{"formula": "cubic LaPt2(111)/cubic Ar(111) interface", "xc": "r2SCAN+rVV10", "remark": "this method failed a lab check: work of separation", "W_sep [J/m²]": 0.14}
{"formula": "tetragonal PbTiO3(100)/tetragonal AlInP2(100) [zincblende (110)] interface", "xc": "r2SCAN+rVV10", "W_sep [J/m²]": 1.06, "shortest nearest-neighbour distance across the interface [angstrom]": 1.84, "interfacial dipole energy [eV]": -1.13}
{"formula": "TiSi2(001) (Fddd)/orthorhombic CuTe(001) interface", "xc": "r2SCAN+rVV10", "W_sep [J/m²]": 0.95, "shortest nearest-neighbour distance across the interface [angstrom]": 2.80, "ΔΦ (TiSi2 relative to CuTe) [eV]": -0.93}
{"formula": "Fm-3m Co2FeSi(110) on P-4m2 HgCdTe2(100) [zincblende (110)]", "xc": "r2SCAN+rVV10", "remark": "this method failed a lab check: work of separation", "W_sep [J/m²]": 1.48}
{"formula": "cubic BaS(100)/cubic K3OI(100) interface", "xc": "r2SCAN+rVV10", "W_sep [J/m²]": 0.68, "shortest nearest-neighbour distance across the interface [angstrom]": 2.58, "interfacial dipole energy [eV]": 1.78}
{"formula": "Cu(001)/LaScO3(100) (orthorhombic perovskite type)", "xc": "r2SCAN+rVV10", "remark": "this method failed a lab check: a work of adhesion's change between two substrates", "W_sep [J/m²]": 1.27, "metal–substrate work of adhesion Wa (not exceeding 2σ_metal) [J/m²]": 1.27, "contact angle (CA) [deg]": 112}
{"formula": "cubic PdCu3(110)/cubic RuAl(110) interface", "xc": "r2SCAN+rVV10", "W_sep [J/m²]": 3.49, "shortest nearest-neighbour distance across the interface [angstrom]": 2.41, "ΔΦ (PdCu3 relative to RuAl) [eV]": -0.39}
{"formula": "monoclinic Ba3P14(011)/tetragonal Ag2BaGeS4(100) interface", "xc": "r2SCAN+rVV10", "W_sep [J/m²]": 0.51, "shortest nearest-neighbour distance across the interface [angstrom]": 2.53, "interfacial dipole energy [eV]": -0.11}
{"formula": "orthorhombic CdP2(100)/rhombohedral Ba3P2O8(01-15) interface", "xc": "r2SCAN+rVV10", "W_sep [J/m²]": 0.70, "shortest nearest-neighbour distance across the interface [angstrom]": 2.25, "interfacial dipole energy [eV]": 0.77}
{"formula": "orthorhombic ZrTe5(010)/cubic Ag(111) interface", "xc": "r2SCAN+rVV10", "W_sep [J/m²]": 0.61, "shortest nearest-neighbour distance across the interface [angstrom]": 2.74, "ΔΦ (ZrTe5 relative to Ag) [eV]": -0.14}
{"formula": "cubic Cu(110)/orthorhombic Sr2SnS4(010) interface", "xc": "r2SCAN+rVV10", "remark": "this method failed a lab check: work of separation", "W_sep [J/m²]": 0.91}
{"formula": "In(101)/YPO4(100) (zircon type)", "xc": "r2SCAN+rVV10", "remark": "this method failed a lab check: a work of adhesion's change between two substrates", "W_sep [J/m²]": 0.47, "metal–substrate work of adhesion Wa (not exceeding 2σ_metal) [J/m²]": 0.47, "contact angle (CA) [deg]": 95}
{"formula": "Rh(001) on TiO2(001) (anatase structure)", "xc": "r2SCAN+rVV10", "remark": "this method failed a lab check: a work of adhesion's change between two substrates", "W_sep [J/m²]": 1.81, "metal–substrate work of adhesion Wa (not exceeding 2σ_metal) [J/m²]": 1.81, "contact angle (CA) [deg]": 114}
{"formula": "Pt(111)/CeO2(111) (fluorite type)", "xc": "r2SCAN+rVV10", "remark": "this method failed a lab check: a work of adhesion's change between two substrates", "W_sep [J/m²]": 1.42, "metal–substrate work of adhesion Wa (not exceeding 2σ_metal) [J/m²]": 1.42, "contact angle (CA) [deg]": 109}
{"formula": "tetragonal CdGeAs2(100)/orthorhombic FeSe2(101) interface", "xc": "r2SCAN+rVV10", "W_sep [J/m²]": 0.85, "shortest nearest-neighbour distance across the interface [angstrom]": 2.34, "interfacial dipole energy [eV]": -0.09}
{"formula": "cubic CdTe(110)/hexagonal InGaO3(10-12) interface", "xc": "r2SCAN+rVV10", "W_sep [J/m²]": 0.63, "shortest nearest-neighbour distance across the interface [angstrom]": 2.18, "interfacial dipole energy [eV]": -0.79}
{"formula": "cubic TiIr3(110)/trigonal Si3N4(10-10) interface", "xc": "r2SCAN+rVV10", "remark": "this method failed a lab check: work of separation", "W_sep [J/m²]": 3.36}
{"formula": "InSe(0001) (P-6m2)/tetragonal BaHI(001) interface", "xc": "r2SCAN+rVV10", "W_sep [J/m²]": 0.18, "shortest nearest-neighbour distance across the interface [angstrom]": 3.78, "interfacial dipole energy [eV]": 0.14}
{"formula": "Pnnm CaBr2(010) on Fm-3m PbTe(100)", "xc": "r2SCAN+rVV10", "W_sep [J/m²]": 0.18, "shortest nearest-neighbour distance across the interface [angstrom]": 3.41, "interfacial dipole energy [eV]": 0.07}
{"formula": "orthorhombic Sc2Se3(001)/cubic SnTe(110) interface", "xc": "r2SCAN+rVV10", "W_sep [J/m²]": 0.48, "shortest nearest-neighbour distance across the interface [angstrom]": 2.97, "interfacial dipole energy [eV]": 0.30}
{"formula": "cubic PrH2(111)/cubic TmTl(111) interface", "xc": "r2SCAN+rVV10", "W_sep [J/m²]": 1.37, "shortest nearest-neighbour distance across the interface [angstrom]": 2.25, "ΔΦ (PrH2 relative to TmTl) [eV]": -1.41}
{"formula": "In(101)/N-ended Ta2N(11−21) (ε-Fe2N type)", "xc": "r2SCAN+rVV10", "W_sep [J/m²]": 1.23, "metal–substrate work of adhesion Wa (not exceeding 2σ_metal) [J/m²]": 1.03, "contact angle (CA) [deg]": 0, "separation between the metal and substrate slabs [angstrom]": 1.84}
{"formula": "tetragonal MgGeP2(110)/tetragonal MgGeAs2(110) interface", "xc": "r2SCAN+rVV10", "W_sep [J/m²]": 1.71, "smallest atom-to-atom distance between the two slabs [angstrom]": 2.34, "dipole at the interface [eV]": 0.04}
{"formula": "hexagonal Tm(10-10)/orthorhombic Ta3N5(110) interface", "xc": "r2SCAN+rVV10", "remark": "this method failed a lab check: work of separation", "W_sep [J/m²]": 3.86}